Simulation summary

According to r2SCAN+rVV10, the reaction O-H* + GeCl4 → O-GeCl3* + HCl on dried amorphous SiO2, with strained, exposed Si and 1.4 free OH per nm² (1.45 nm² cell) (remark: this method missed its lab check on barriers; one patch of a glass that a learned potential made; the slab has a lower form) has an ETS − EIS, with the adsorbed state as initial state (IS) of 1.10 eV and a transition-state energy relative to the separated reactants of 0.53 eV.

According to HSE06-D3(BJ)//r2SCAN+rVV10 with a CCSD(T) cluster correction, the etch step (*Si)3Si• + HCl(g) → (*Si)3SiCl + H(g) (the dangling bond taking Cl from HCl) on Si(111) covered by 1 ML F (one per top Si atom) (1.15 nm² cell) (remark: this method missed its lab check on barriers; semilocal DFT tends to lower or remove radicals' barriers) has a forward activation barrier starting from the adsorbed reactant of 1.10 eV, a transition-state energy relative to the separated reactants of 0.88 eV and a reverse activation energy from the adsorbed products of 0.49 eV.